Calculated properties

Task: estimate the DD-RSH-CAM result for $\mathrm{C_{i}}$ in m-HfO$_{2}$.
Answer: nearest-neighbour C–O distance, charge state -2 1.39 Å

Q: What does RPBE on rescaled r2SCAN geometries give for the bound I–vacancy pair, with the vacancy on the Hf site, in HfN in No. 225 (remark: not checked against measurements; the lowest interstitial has a host atom off its site, which may take a high barrier to reach; the small cell strains the interstitial, raising its energy)?
A: The base-10 logarithm of the number of vacancies per host atom needed to bind half of the iodine atoms at 100 °C is -84.8, the base-10 logarithm of the number of vacancies per host atom needed to bind half of the iodine atoms at 400 °C is -46.8 and the base-10 logarithm of the number of vacancies per host atom needed to bind half of the iodine atoms at 800 °C is -29.2.

Task: estimate the r2SCAN molecular dynamics result for one impact of a neutral 15 eV Ar atom on F-dosed clean W(110), 14.2 F atoms/nm² (incident along the normal, on a line that passes 1.68 Å from F 1.6 Å above the top and 1.37 Å from F 1.3 Å above the top, slab at 0 K, depths below the host's highest atom, negative above it) (remark: one trajectory, not a mean).
Answer: E$_{kin}$ of the slab at 71.4 fs 4.64 eV, E$_{kin}$ of the slab at 87 fs 3.34 eV, E$_{kin}$ of the slab at 101.1 fs 3.17 eV, E$_{kin}$ of the slab at 114.6 fs 3.65 eV, E$_{kin}$ of the slab at 127.9 fs 3.33 eV and E$_{kin}$ of the slab at 169.4 fs 5.14 eV

Task: estimate the harmonic transition-state theory on RPBE//rev-vdW-DF2 result for the bond scission of adsorbed CCCHCHO that gives CCCHCO* and H* on iridium (100).
Answer: 200 °C forward rate constant, log10(k/s⁻¹) 10.5, 300 °C forward rate constant, log10(k/s⁻¹) 11.0, 400 °C forward rate constant, log10(k/s⁻¹) 11.4 and log10 of the reverse rate constant in s⁻¹ at 300 °C, per site at unit coverages 5.7

Task: estimate the optB88-vdW//rev-vdW-DF2 result for MoF$_{5}$ adsorbed on silicon-terminated Mo$_{3}$Si(110) after deposition of 17.7 at./nm² of silicon (1.35 nm² cell) (remark: the same calculation in rev-vdW-DF2 missed its lab check on clean surfaces; the surface itself rearranges; the search may have missed a lower arrangement of the layer).
Answer: binding energy to the surface (negative if bound) -2.12 eV

Task: estimate the binary-encounter-Bethe (BEB) theory on G0W0 levels//ωB97X-D3(BJ) result for gaseous ZnCl(dmae) (name: chloro(2-dimethylaminoethoxo)zinc) (remark: not checked against measurements).
Answer: electron energy at the peak of the ionisation cross section 84 eV

Task: estimate the HSE06 hybrid DFT result for a $\mathrm{Fe_{Ga}}$-$\mathrm{Be_{Ga}}$ pair in β-Ga$_{2}$O$_{3}$ (in its lowest form at each charge) (remark: not checked against measurements).
Answer: (0/-1) defect level above the top of the valence band 1.30 eV, pressure coefficient of the (0/-1) charge transition level with respect to the valence band edge 4 meV/GPa and d[E$_{C}$ − ε(0/-1)]/dP 42 meV/GPa

Task: estimate the r2SCAN + transition-state theory with a kT/h prefactor result for a near-interfacial O vacancy in the am-Al$_{2}$O$_{3}$/ZnO(11$\bar{2}$0) heterostructure (0.5 Å into the ZnO from interface 1, total charge +2, reaction: H in the O vacancy + H on a nearby anion → the vacancy + H2) (remark: one path at one site in one model; the reactants have a lower arrangement; not checked against measurements).
Answer: log10 of the ZPE-corrected forward rate constant in s⁻¹ at 125 °C 2.9 and log10 of the ZPE-corrected forward rate constant in s⁻¹ at 400 °C 7.2